At the SevenNet-0 (machine-learned potential) level, Ta3Hf2C5 (C2/m) (remark: without LO-TO splitting) shows an ω_max(Γ) of 585 1/cm.
According to PBEsol+D3, ordered InGa₀.₅Al₀.₅Se₃ (P-6m2, hexagonal) (remark: without LO-TO splitting) has an ω_max(Γ) of 367 1/cm.